Compound & Symmetry & Case & Theory & Remark & Ionization energy [eV] \\
\hline
GaSe & - & 2D sheet & r2SCAN & - & 6.14 \\
GeSSe & P3m1 & 2D sheet, 1 layer & LAK & doubtful & 5.89 \\
sinoite (Si₂N₂O) & - & (010) face, 11.1 Å film & SCAN & - & 6.88 \\
Cu2InAlO4 & P-3m1 & (10-10) surface, 8.0 Å film & PBEsol & - & 4.90 \\
CaCdBr4 & C2/m & sheet, 1 layer & PBE+D3(BJ) & - & 7.38 \\
wurtzite Si₀.₅Ge₀.₅(101̄0) & P6₃mc & 13.6 Å film, hydrogen-capped & PBE & - & 4.34 \\
Mo2S3Se & P21/m & sheet, 2 layers & LDA & - & 5.26 \\
BiSb₃Te₆ & - & 2D sheet & PBE & - & 5.02 \\
HfSn₃S₈ & P3̄m1 & 2D sheet, 3 layers & HSE06@PBE & - & 7.29 \\
ordered HfSe₀.₇₅S₁.₂₅ & Cm & 2D sheet, 3 layers & HSE06@PBE & - & 6.37 \\
BiSbTe3 & R3m & sheet, 3 layers & PBE+D3(BJ) & doubtful & 4.67 \\
GaAl₂Sb₃(112̄0) & P3m1 & 6.6 Å film & PBE & - & 4.80 \\
paraguanajuatite (Bi₂Se₃) & - & 2D sheet, 2 layers & HSE06@PBE & - & 5.92 \\
MgZnTe2 & Pmn21 & (100) surface, 8.9 Å film & HSE06 & - & 6.16 \\
ZrGe₂SiO₈(100) & Cmmm & 9.3 Å film & PBEsol & - & 6.93 \\
PdSeS(001) & P2₁/c & 5.8 Å film & PBEsol & - & 5.27 \\